Compound & Space group & System & Functional & Remark & Result \\
\hline
Ti$_{2}$Mo(001) surface & I4/mmm, no. 139 & 14.1 Å thick film & DFT (PBEsol) & - & density of states within about 0.2 eV of the Fermi level 1.608 states/eV per atom \\
V$_{3}$C$_{2}$(010) surface & Cmcm, no. 63 & 4.6 Å thick film & DFT (PBEsol) & - & density of states within about 0.2 eV of the Fermi level 0.813 states/eV per atom \\
AuInBi & R$\bar{3}$m, no. 166 & - & BEEF-vdW & - & density of states within about 0.2 eV of the Fermi level 0.379 states/eV per atom \\
Zr2Si & I4/mmm & - & mTASK & - & density of states within about 0.2 eV of the Fermi level 0.531 states/eV per atom \\
IrIn3 & Cmcm & (001) surface, 8.7 Å film & optB88-vdW & - & density of states within about 0.2 eV of the Fermi level 0.491 states/eV per atom \\
MgZrCo$_{2}$(110) surface & Fm$\bar{3}$m, no. 225 & 8.6 Å thick film & hybrid DFT (HSE06) & - & density of states within about 0.2 eV of the Fermi level 0.394 states/eV per atom \\
Ba5O4 & I4/m & - & hybrid DFT (HSE06) & - & density of states within about 0.2 eV of the Fermi level 0.309 states/eV per atom \\
CuInO3 & R3m & - & OFR2 & - & density of states within about 0.2 eV of the Fermi level 0.383 states/eV per atom \\
NbFeNi$_{2}$(100) surface & I4/mmm, no. 139 & 7.2 Å thick film & HSEsol & - & density of states within about 0.2 eV of the Fermi level 0.430 states/eV per atom; spin polarisation near the Fermi level 4.62 %; largest spin moment on one atom 3.387 μB \\
NiIn$_{6}$Bi$_{2}$(10$\bar{1}$0) surface & P$\bar{6}$2m, no. 189 & 20.6 Å thick film & DFT (r2SCAN) & doubtful & density of states within about 0.2 eV of the Fermi level 0.417 states/eV per atom \\
Pt$_{4}$CuGa & C2/m, no. 12 & - & DFT (PBEsol) & - & density of states within about 0.2 eV of the Fermi level 0.492 states/eV per atom; shear modulus (Hill average) 73.99 GPa; Young's modulus (Hill average) 201.5 GPa; Poisson's ratio (Hill average) 0.362; longitudinal speed of sound in a polycrystal 4.375 km/s; transverse speed of sound in a polycrystal 2.036 km/s \\
CaBi & - & (10-10) film, about 13 Å thick, with Mg for the outermost Ca & DFT (r2SCAN) & - & density of states within about 0.2 eV of the Fermi level 0.389 states/eV per atom \\
LaCoSi$_{3}$(100) surface & I4mm, no. 107 & 8.3 Å thick film & DFT (PBEsol) & - & density of states within about 0.2 eV of the Fermi level 0.527 states/eV per atom \\
FeIr2Pd & R-3m & - & hybrid DFT (HSE06) & - & density of states within about 0.2 eV of the Fermi level 0.625 states/eV per atom; spin polarisation near the Fermi level -13.66 %; largest spin moment on one atom 3.479 μB \\
Mg3Rh2NiIn3 & P-62m & (10-10) surface, 6.5 Å film & DFT (r2SCAN) & - & density of states within about 0.2 eV of the Fermi level 0.470 states/eV per atom \\
MgLaZnIn$_{2}$(100) surface & I$\bar{4}$m2, no. 119 & 9.0 Å thick film & DFT (PBEsol) & - & density of states within about 0.2 eV of the Fermi level 0.603 states/eV per atom \\